First-principles data

| Formula | Symmetry | System | Theory | Remark | Result |
|---|---|---|---|---|---|
| cesium auride oxide | P63/mmc | (10-10) surface, 13.4 Å film | DFT-PBEsol | - | calculated direct gap Eg,dir 1.607 eV |
| Ta2Nb3Ti2C7 | Cm | neutral tantalum antisite on the titanium site (site 2 of 2), 42-atom cell, from the pure elements | DFT-r2SCAN | - | formation energy 0.7 eV |
| Sn4CoSc | Fmmm | neutral hydrogen interstitial defect, 24-atom cell, from the pure elements | DFT-r2SCAN | - | formation energy 0.3 eV |
| Al2Ca4N | I41/amd | (110) surface, 8.5 Å film | DFT-PBEsol | - | E_vac − EF 2.8 eV |
| IrZn7Cr | Imm2 | - | DFT-r2SCAN | - | avg. distance from Zn to its 12 NNs 2.710 Å |
| Pd5BiSe2 | I4/mmm | sheet, 2 layers | HSE06+D3(BJ) | - | calculated energy band gap 0.0 eV |
| In3AsS3 | Cm | (010) surface, 4.0 Å film | HSE03 | doubtful | VBM depth below vacuum 6.2 eV |
| LiCaAs | Pnma | (001) surface, 7.8 Å film | DFT-HSE06 | - | conduction band minimum below the vacuum level 1.7 eV |